Simulation summary

formula  symmetry  case  functional  remark  result
gaseous YCp2(SiH3)  -  name: bis(cyclopentadienyl)(silyl)yttrium  ωB97X-D3(BJ)  -  Hirshfeld charge on the Y atom 0.56 e; Hirshfeld charge on each cyclopentadienyl ligand -0.10 e; Hirshfeld charge on the silyl ligand -0.36 e
dangling orbital on arsenic back-bonded to one In and two Ga atoms close to where Al2O3 meets the In0.5Ga0.5As(110) surface  -  1.0 Å into the In0.5Ga0.5As from interface 1, the upper (110) face of In0.5Ga0.5As against Al2O3, total charge 0, reaction: among the atoms of As• + HCl, a step that breaks As-Ga, Al-O, Al-O, Al-O, Al-Cl and O-H and forms As-Cl, Ga-O, Al-O, Al-H, O-Al, Al-O and Al-H  LC-ωPBE  one path at one site in one model; a more direct path may be much lower; may include a change elsewhere in the stack; the reactants have a lower arrangement; not checked against measurements  forward barrier 3.31 eV
diamond cubic Si  Fd-3m  Bi on Si's site next to interstitial C, net spin 1 μB at charge 0 and 0 μB at charge -1  DFT-HSE06  -  transition level above valence band (0/-1) 0.79 eV; transition level below conduction band (0/-1) 0.35 eV
amorphous mixed oxide of indium, gallium and zinc in the atomic proportions 1:1:4  -  H on metal at an O vacancy holding one H (charge +1)  HSE06 on r²SCAN geometries  such values missed their lab check, which had only other elements; a learned potential made the glass; some sites include a lasting rearrangement of the glass  size of the quadrupole coupling C_Q of ²H (mean over 18 sites) 0.054 MHz; size of the quadrupole coupling C_Q of ²H (lowest of 18 sites) 0.037 MHz; size of the quadrupole coupling C_Q of ²H (highest of 18 sites) 0.098 MHz; scatter (1σ) of the size of the quadrupole coupling C_Q of ²H (over 18 sites) 0.017 MHz; size of the quadrupole coupling C_Q of ²H (mean over the 6 sites where it's bonded to 1 Ga and 1 Zn) 0.065 MHz; size of the quadrupole coupling C_Q of ²H (mean over the 3 sites where it's bonded to 2 Zn) 0.048 MHz